DD-RSH-CAM gives Be on La's site in rhombohedral LaAlO3 (space group R-3c) (remark: the carriers may be the host's own; a charge may not be stable; this method missed its lab check) a highest stable charge of 1 e.

DFT-HSE06 gives Au on Ge's site in cristobalite-like GeSe2 (space group I-42d) (remark: a further charge may be stable) a highest stable charge of 2 e.

r2SCAN+rVV10 with HSE06 band edges gives a lanthanum atom occupying a zinc lattice site in ordered Mg0.5Zn0.5Se (space group No. 115) (chemically ordered alloy) (remark: a further charge may be stable; this method missed its lab check) a highest stable charge of 1 e and a lowest stable charge of 0.00 e.

DD-RSH-CAM gives Na on Sb's site in stibnite Sb2S3 (space group Pnma) (on the 4c site with 6 S neighbours at a mean 2.84 Å) a highest stable charge of 2 e.

DD-RSH-CAM gives the potassium interstitial in rhombohedral Bi2Te3 (remark: a lower state may be missing; this method missed its lab check) a highest stable charge of 1 e and a lowest stable charge of 0.00 e.

DFT-HSE06 predicts that Sb on Al's site in Ga3AlP4 (space group P-43m) (an ordered alloy) has a highest stable charge of 2 e and a lowest stable charge of 0.00 e.

DD-RSH-CAM predicts that the platinum interstitial in zinc-blende BP (remark: a lower state may be missing; a further charge may be stable; a charge may not be stable; this method missed its lab check) has a highest stable charge of 2 e.

r2SCAN+rVV10 with HSE06 band edges gives a vanadium atom occupying a germanium lattice site in alpha-GeSe (remark: a further charge may be stable; this method missed its lab check) a highest stable charge of 0.00 e.